monoclinic aluminum niobate (space group C2/m, #12), under uniaxial strain of -1.6% in the [010] direction by PET-OMat-S (machine-learned potential) -> volume 12.1 Å3/atom